ordered Al0.5Ga0.5 in Cmcm, orthorhombic by PBEsol → mean atomic volume 18.0 Å^3/atom
SnGeO4 in Cmmm by LDA → calculated band-gap energy 1.27 eV
rock-salt KBr in Fm-3m, +3% uniaxial strain along [111], other dimensions held by PBEsol → average nearest-neighbor distance ⟨dNN⟩ 3.311 Å, smallest first-neighbour distance of bromine 3.311 Å, first-shell Br bond distance (max.) 3.311 Å
AlGa3In4P8 in P-4m2, tetragonal by PET-OMat-S (machine-learned potential) → K0 68 GPa